First-principles data

HSE06 on r2SCAN geometries run on low-density non-crystalline InGaZnO₄ (mass density 4.75 g/cm³), O atom (bonded to 1 In, 1 Ga and 1 Zn; 2.00 Å from the defect) at interstitial H (charge +1; as a hydroxyl; nearest metals In at 2.6 Å, In at 2.6 Å, Zn at 2.8 Å, In at 2.8 Å and Zn at 3.0 Å) (remark: such values missed their lab check; a learned potential made the glass) finished: oxygen-17 quadrupolar coupling C_Q = 4.13 MHz